formula	symmetry	theory	energy of mixing from CdCaAsCl and CdCaPCl in the P-6m2 structure [meV/atom]
orthorhombic As1 Ca2 Cd2 Cl2 P1	#25	DFT (PBE)	-0.023